Computed values

Li2HfIn3 (P4/mmm); PBEsol; calculated band gap 0.00 eV
Na2Li4PSb (Pmm2); PBEsol+D4 (remark: doubtful: it relaxed to a cell whose proportions differ from the given one's by over 8%); calculated band gap 0.57 eV
fluorite-type In2Pt, +2.4% biaxial strain in the (111) plane; BLYP; calculated band gap 0.00 eV
CrVNb4C2N4 (#8), +1.5% biaxial strain in the (100) plane; HSE06; calculated band gap 0.00 eV
ordered Ge0.25Si0.75 (#63), -2.25% biaxial strain in the (001) plane; r2SCAN0; calculated band gap 1.51 eV
KGeTaO5 (C2/c); HSE06; calculated band gap 4.99 eV
GaAuTi4C2 (#187); HSE06; calculated band gap 0.00 eV
ordered CsGaBr0.5Cl2.5 (#1), +2% biaxial strain in the (001) plane, other dimensions held; HSE12s; calculated band gap 4.85 eV
PtCsO6I (#149); HSE06; calculated band gap 3.78 eV
Cd2MgO3 (#164), +1.5% biaxial strain in the (0001) plane; r2SCAN; calculated band gap 1.13 eV
Cu2Se (#224); r2SCAN; calculated band gap 1.92 eV [lab value: Cu2Se (α, Fm-3m): band gap = 1.25 eV]
Rb2ClBr (P4/mmm), on the lattice of Cs2ClBr; HSE06; calculated band gap 5.28 eV
ScLuTe2BrCl (#25), +3% biaxial strain in the (001) plane; LDA (VWN); calculated band gap 0.69 eV
Mn4Al3Ge (P4/mmm); PBEsol+DMFT; calculated band gap 0.00 eV
W2N (#166), at 8 GPa; HSE06; calculated band gap 0.00 eV
ordered CdSnAs0.5P1.5 (#5); LDA; calculated band gap 0.27 eV